formula & theory & remark & log10 of the upper limit to the high-pressure-limit rate constant (s⁻¹) at 200 °C & log10 of the upper limit to the high-pressure-limit rate constant (s⁻¹) at 300 °C & log10 of the upper limit to the high-pressure-limit rate constant (s⁻¹) at 400 °C \\
\hline
gas-phase reaction SnMe3(OEt) → SnMe3 + OEt & a collision-limit estimate on r2SCAN-D4//PBE0-D3(BJ) & not checked against measurements & -15.7 & -9.5 & -5.2 \\